Simulation summary

Task: estimate the r2SCAN result for SiTi₃ in P6₃/mmc.
Answer: calculated density 4.61 g/cc, decomposition energy ΔEd (compound minus competing phases) 59 meV atom⁻¹, cohesive energy 5.14 eV atom⁻¹ and DOS at EF 0.82 per eV per atom

Task: estimate the r2SCAN result for Fe₇O₁₅Ti₃ in R-3.
Answer: calculated density 5.06 g/cc, decomposition energy ΔEd (compound minus competing phases) 33 meV atom⁻¹ and cohesive energy 5.77 eV atom⁻¹

Q: What does r2SCAN+rVV10 give for AlTe₈V₄ in F-43m?
A: The calculated density is 6.08 g/cc, the decomposition energy ΔEd (compound minus competing phases) is 20 meV atom⁻¹ and the cohesive energy is 3.89 eV atom⁻¹.

Q: What does r2SCAN give for LiNa₃O₅W in P-1?
A: The calculated density is 4.98 g/cc, the decomposition energy ΔEd (compound minus competing phases) is -2 meV atom⁻¹ and the cohesive energy is 4.93 eV atom⁻¹.

Task: estimate the r2SCAN result for Al₂Ba₃Si₂ in Immm.
Answer: calculated density 3.91 g/cc, decomposition energy ΔEd (compound minus competing phases) -21 meV atom⁻¹, cohesive energy 3.69 eV atom⁻¹ and DOS at EF 0.39 per eV per atom

Q: What does r2SCAN+rVV10 give for CuGaTe₄Zn₂ in I-42m?
A: The calculated density is 5.83 g/cc, the decomposition energy ΔEd (compound minus competing phases) is 5 meV atom⁻¹ and the cohesive energy is 2.97 eV atom⁻¹.

Task: estimate the PBEsol result for C₁₆Ta₈Tm₇V in P-1.
Answer: calculated density 12.29 g/cc, decomposition energy ΔEd (compound minus competing phases) 40 meV atom⁻¹ and DOS at EF 0.23 per eV per atom

Q: What does r2SCAN+rVV10 give for Cd₃₂GaS₂₄Se₈ in Cm (ISPIN = 1)?
A: The calculated density is 5.03 g/cc, the cohesive energy is 2.89 eV atom⁻¹ and the DOS at EF is 0.048 per eV per atom.